Calculated properties

Task: estimate the r2SCAN result for Si on Ga's site with added H near the interface of Al2O3 on cation-terminated In0.5Ga0.5As(001) (3.7 Å into the In0.5Ga0.5As from interface 1, the upper cation-terminated (001) face of In0.5Ga0.5As against Al2O3) (remark: one site in one model; shallow levels aren't counted; the passivant doesn't stay bonded at the defect; includes a wider rearrangement of the stack).
Answer: stable charge state across the In0.5Ga0.5As band gap 2 e